1. hexagonal antiperovskite Ba<sub>3</sub>NaN: LDA (VWN) (remark: doubtful) density of states within about 0.2 eV of the Fermi level 0.782 states/eV per atom
2. Ni<sub>5</sub>Y (P6/mmm, no. 191): GGA-PBEsol density of states within about 0.2 eV of the Fermi level 1.029 states/eV per atom, spin polarisation near the Fermi level -21.68 %, largest spin moment on one atom 0.323 μB
3. zinc-blende WN: GGA-PBEsol density of states within about 0.2 eV of the Fermi level 0.911 states/eV per atom, energy relative to the WC type structure 356.9 meV/atom
4. AgSbTe2 (R-3m): SCAN density of states within about 0.2 eV of the Fermi level 0.274 states/eV per atom, mean Fermi velocity 7.450 10⁵ m/s